Relaxed structures from a DFT study of a vacancy of W next to interstitial H in WSe2 (P63/mmc); 2H polytype, at the measured lattice

They can include metastable forms, forms that only their symmetry keeps from distorting, and reference structures, such as a clean host or a free molecule. Many lattices were held, and may come from another functional. Learned potentials proposed many of the starting structures, and made any amorphous part.

A supercell with the defect (1 H, 80 Se and 39 W atoms, charge +1), relaxed in r2SCAN:
120
Lattice="6.564 -11.3692 0 3.282 0 12.96 -11.487 -8.5269 0" pbc="T T T"
Se -3.284 -18.951 1.571
Se -4.923 -16.108 1.569
Se -1.649 -16.111 1.561
Se -6.564 -13.265 1.566
Se -3.29 -13.264 1.557
Se 0 -13.268 1.559
Se 3.287 -13.266 1.565
Se -8.206 -10.425 1.57
Se -4.929 -10.432 1.556
Se -1.644 -10.421 1.558
Se 1.647 -10.42 1.562
Se 4.927 -10.42 1.574
Se -6.567 -7.586 1.564
Se -3.285 -7.579 1.56
Se 0.005 -7.574 1.565
Se 3.287 -7.578 1.569
Se -4.923 -4.741 1.56
Se -1.639 -4.738 1.569
Se 1.643 -4.734 1.568
Se 0.002 -1.896 1.574
W -4.92 -17.998 3.242
W -1.642 -18.002 3.234
W -6.559 -15.158 3.238
W -3.282 -15.158 3.234
W -0.003 -15.168 3.224
W -8.202 -12.318 3.239
W -4.924 -12.318 3.236
W -1.645 -12.318 3.223
W 1.645 -12.316 3.225
W 4.924 -12.318 3.239
W -9.844 -9.476 3.241
W -6.563 -9.479 3.234
W -3.292 -9.474 3.222
W 0.003 -9.471 3.224
W 3.284 -9.473 3.238
W -4.925 -6.634 3.23
W -1.642 -6.634 3.232
W 1.644 -6.631 3.238
W -3.284 -3.792 3.233
W 0.001 -3.792 3.24
Se -3.279 -18.949 4.907
Se -4.917 -16.103 4.912
Se -1.642 -16.107 4.904
Se -6.559 -13.264 4.91
Se -3.28 -13.263 4.902
Se 0.006 -13.273 4.879
Se 3.28 -13.267 4.901
Se -8.202 -10.425 4.907
Se -4.923 -10.424 4.905
Se -1.646 -10.411 4.878
Se 1.638 -10.424 4.897
Se 4.924 -10.422 4.909
Se -6.563 -7.581 4.901
Se -3.285 -7.584 4.897
Se 0 -7.581 4.9
Se 3.288 -7.578 4.908
Se -4.928 -4.74 4.898
Se -1.644 -4.741 4.903
Se 1.643 -4.739 4.909
Se 0 -1.898 4.909
H -0.7 -11.769 6.924
Se 3.28 -15.167 8.049
Se -1.598 -12.29 7.987
Se 1.701 -12.303 8.025
Se -6.601 -9.457 8.048
Se -3.288 -9.485 8.048
Se 0.047 -9.426 8.028
Se -4.925 -6.636 8.05
Se -1.643 -18.043 8.052
Se -0.017 -15.163 8.053
Se 4.934 -12.324 8.053
Se 6.568 -9.477 8.073
Se 3.306 -9.449 8.064
Se -1.636 -6.631 8.052
Se 1.672 -6.62 8.063
Se -0.005 -3.793 8.054
Se 3.282 -3.787 8.073
Se 1.633 -0.955 8.062
Se -3.257 -15.123 8.17
Se -4.882 -12.31 8.156
Se 4.992 -6.594 8.152
W -1.665 -16.166 9.71
W 1.63 -16.111 9.718
W 3.29 -13.273 9.72
W 0.069 -13.238 9.689
W -4.98 -10.414 9.701
W -1.583 -10.373 9.688
W 1.65 -10.419 9.713
W 4.921 -10.44 9.732
W 8.202 -10.436 9.74
W -6.558 -7.58 9.732
W -3.284 -7.589 9.717
W 0.014 -7.565 9.723
W -1.646 -4.74 9.723
W 1.625 -4.735 9.734
W -0.006 -1.906 9.73
W 3.272 -1.894 9.74
W 3.299 -7.565 9.753
W 6.604 -7.639 9.813
W 4.894 -4.675 9.812
Se -1.815 -12.418 11.092
Se -1.639 -18.024 11.414
Se 3.27 -15.166 11.392
Se -0.036 -15.137 11.359
Se -4.991 -12.29 11.434
Se 1.65 -12.309 11.391
Se 4.918 -12.335 11.402
Se -6.575 -9.47 11.412
Se -3.278 -9.516 11.357
Se 0.016 -9.47 11.39
Se 3.285 -9.478 11.399
Se 6.553 -9.545 11.434
Se -4.917 -6.633 11.397
Se -1.644 -6.638 11.391
Se 1.641 -6.624 11.409
Se 4.942 -6.624 11.437
Se -0.021 -3.795 11.404
Se 3.218 -3.767 11.433
Se 1.629 -0.959 11.408
Se -3.288 -15.252 11.452

A supercell with the defect (1 H, 160 Se and 79 W atoms, charge +1), relaxed in r2SCAN:
240
Lattice="6.564 17.0538 0 6.564 -11.3692 -12.96 -6.564 11.3692 -12.96" pbc="T T T"
Se 1.639 0.947 -24.351
Se 1.635 6.63 -24.358
Se 3.28 9.478 -24.358
Se 4.924 12.319 -24.351
Se 6.564 15.16 -24.349
W 1.641 -0.945 -22.68
W 0.002 1.896 -22.681
W 3.282 1.895 -22.685
W 1.641 4.737 -22.685
W 3.275 7.582 -22.694
W 1.641 10.423 -22.685
W 4.923 10.421 -22.686
W 3.282 13.265 -22.682
W 6.564 13.265 -22.68
W 4.924 16.107 -22.679
Se 3.282 -1.893 -21.012
Se 1.644 0.951 -21.009
Se 0.004 3.791 -21.01
Se 3.284 3.791 -21.018
Se 1.641 6.631 -21.014
Se 4.919 6.643 -21.039
Se 0.002 9.474 -21.014
Se 3.282 9.472 -21.019
Se 6.564 9.474 -21.018
Se 1.642 12.316 -21.014
Se 4.923 12.315 -21.014
Se 8.205 12.316 -21.011
Se 3.282 15.159 -21.012
Se 6.565 15.16 -21.01
Se 4.927 18.003 -21.01
H 5.866 5.284 -18.996
Se 3.282 -3.794 -17.866
Se 4.928 -0.991 -17.872
Se 1.643 -0.95 -17.85
Se 6.548 1.891 -17.867
Se -1.642 4.74 -17.851
Se 8.266 4.748 -17.894
Se 4.967 4.763 -17.933
Se -3.287 7.579 -17.865
Se -0.038 7.606 -17.873
Se 3.275 7.571 -17.87
Se 6.609 7.626 -17.895
Se -1.645 10.426 -17.867
Se 1.639 10.422 -17.869
Se 4.923 10.423 -17.87
Se 8.216 10.433 -17.867
Se -0.001 13.264 -17.87
Se 3.281 13.265 -17.869
Se 6.562 13.26 -17.87
Se 1.643 16.107 -17.869
Se 4.93 16.122 -17.863
Se 3.299 18.947 -17.863
Se 1.637 21.79 -17.87
Se 0.066 1.932 -17.774
Se 3.306 1.928 -17.751
Se 1.678 4.746 -17.763
W 4.925 -4.742 -16.198
W 3.283 -1.91 -16.186
W 6.573 -1.906 -16.195
W 4.902 0.886 -16.207
W 8.196 0.948 -16.202
W 6.635 3.816 -16.231
W -1.653 6.638 -16.186
W 1.581 6.644 -16.216
W 8.209 6.632 -16.207
W 4.983 6.682 -16.232
W -3.285 9.477 -16.197
W -0.003 9.486 -16.194
W 3.281 9.466 -16.203
W 6.571 9.486 -16.198
W 9.851 9.48 -16.195
W -1.643 12.32 -16.199
W 1.639 12.314 -16.198
W 4.921 12.312 -16.199
W 8.204 12.317 -16.195
W 6.554 15.145 -16.194
W -0.001 15.158 -16.2
W 3.286 15.161 -16.2
W 1.644 18.003 -16.2
W 4.936 18.008 -16.177
W -0.004 20.841 -16.201
W 3.266 20.841 -16.195
W 1.635 23.685 -16.197
W 1.68 0.888 -16.113
W -0.031 3.852 -16.114
Se 4.753 4.641 -14.829
Se 6.529 1.918 -14.56
Se 3.286 7.537 -14.563
Se 4.929 -6.633 -14.525
Se 3.286 -3.805 -14.522
Se 6.568 -3.799 -14.527
Se 1.628 -1.021 -14.495
Se 4.93 -0.977 -14.512
Se 8.203 -0.944 -14.526
Se 3.276 1.801 -14.472
Se 0.012 1.9 -14.492
Se 9.841 1.889 -14.529
Se 8.217 4.745 -14.527
Se -1.71 4.76 -14.495
Se 1.569 4.768 -14.486
Se -3.296 7.587 -14.523
Se -0.018 7.594 -14.513
Se 6.581 7.585 -14.527
Se 9.851 7.58 -14.532
Se -4.923 10.423 -14.527
Se -1.646 10.428 -14.527
Se 1.646 10.419 -14.526
Se 4.919 10.417 -14.529
Se 8.21 10.426 -14.522
Se -3.283 13.265 -14.529
Se -0.001 13.265 -14.529
Se 3.28 13.264 -14.531
Se 6.556 13.251 -14.525
Se -1.643 16.106 -14.531
Se 1.641 16.106 -14.533
Se 4.92 16.102 -14.522
Se -0.001 18.947 -14.531
Se 3.277 18.948 -14.523
Se 1.625 21.791 -14.527
Se -0.003 24.631 -14.526
Se 6.563 -7.58 -11.391
Se 4.921 -4.737 -11.39
Se 3.282 -1.894 -11.387
Se 6.562 -1.894 -11.391
Se 1.642 0.947 -11.39
Se 4.923 0.948 -11.389
Se 8.203 0.951 -11.392
Se 0.001 3.792 -11.39
Se 3.283 3.79 -11.39
Se 6.559 3.792 -11.394
Se 9.847 3.791 -11.39
Se -1.64 6.632 -11.387
Se 1.641 6.632 -11.389
Se 4.924 6.626 -11.394
Se 8.205 6.632 -11.389
Se 11.488 6.632 -11.389
Se -3.283 9.474 -11.389
Se 0 9.472 -11.39
Se 3.283 9.47 -11.391
Se 6.565 9.474 -11.39
Se 9.846 9.474 -11.389
Se -1.646 12.311 -11.397
Se 1.645 12.311 -11.397
Se 4.925 12.315 -11.391
Se 8.205 12.317 -11.389
Se -3.284 15.157 -11.397
Se 0.001 15.155 -11.401
Se 3.288 15.157 -11.397
Se 6.566 15.159 -11.389
Se -1.641 18.004 -11.402
Se 1.646 18.003 -11.4
Se 4.927 18.003 -11.39
Se 0.003 20.849 -11.398
Se 3.284 20.846 -11.39
Se 1.642 23.688 -11.39
W 4.924 -6.632 -9.72
W 3.282 -3.79 -9.72
W 6.564 -3.791 -9.723
W 1.641 -0.947 -9.719
W 4.924 -0.946 -9.72
W 0.001 1.896 -9.72
W 3.282 1.895 -9.721
W 6.564 1.897 -9.721
W -1.641 4.737 -9.719
W 1.642 4.737 -9.721
W 4.923 4.736 -9.719
W 8.204 4.736 -9.722
W -3.283 7.58 -9.719
W 0.001 7.579 -9.719
W 3.284 7.577 -9.721
W 6.563 7.578 -9.722
W 9.847 7.58 -9.72
W -1.641 10.422 -9.722
W 1.642 10.419 -9.723
W 4.923 10.421 -9.722
W 8.205 10.422 -9.72
W -0.001 13.255 -9.734
W 3.282 13.263 -9.726
W 6.564 13.264 -9.721
W -1.642 16.105 -9.735
W 1.646 16.107 -9.734
W 4.924 16.106 -9.723
W 3.283 18.95 -9.724
W 0.004 18.952 -9.734
W 1.642 21.792 -9.723
Se 4.924 -4.738 -8.052
Se 3.283 -1.895 -8.051
Se 1.641 0.948 -8.05
Se 4.924 0.948 -8.05
Se 0.001 3.79 -8.05
Se 3.282 3.789 -8.05
Se 6.565 3.79 -8.05
Se 4.925 6.632 -8.051
Se 8.205 6.632 -8.053
Se 0 9.476 -8.052
Se 3.282 9.474 -8.052
Se 6.564 9.474 -8.052
Se 9.847 9.475 -8.05
Se -1.643 12.318 -8.053
Se 1.639 12.316 -8.058
Se 4.922 12.317 -8.053
Se 8.205 12.316 -8.051
Se 0.007 15.149 -8.079
Se 3.281 15.159 -8.058
Se 6.563 15.159 -8.051
Se 1.64 18 -8.062
Se 4.923 18.001 -8.053
Se 3.281 20.843 -8.052
Se -1.641 6.633 -8.05
Se 1.642 6.632 -8.05
Se 1.642 -0.948 -4.909
Se 0.002 1.893 -4.909
Se 3.281 1.895 -4.91
Se -1.638 4.737 -4.909
Se 1.641 4.735 -4.909
Se 4.922 4.737 -4.91
Se 0.002 7.571 -4.91
Se 3.282 7.579 -4.91
Se 6.565 7.578 -4.911
Se 1.64 10.419 -4.91
Se 4.921 10.42 -4.909
Se 3.283 13.258 -4.91
Se 6.564 13.262 -4.909
Se 4.938 16.104 -4.908
Se 3.297 18.956 -4.905
W 1.642 0.947 -3.239
W 0 3.788 -3.238
W 3.282 3.789 -3.24
W 1.643 6.629 -3.239
W 4.923 6.632 -3.24
W 3.278 9.474 -3.239
W 4.922 12.317 -3.239
W 3.294 15.154 -3.239
W 6.568 15.155 -3.237
W 4.931 17.997 -3.236
Se 0.004 1.894 -1.567
Se 1.642 4.735 -1.57
Se 3.282 7.579 -1.569
Se 4.921 10.42 -1.571
Se 4.93 16.102 -1.565
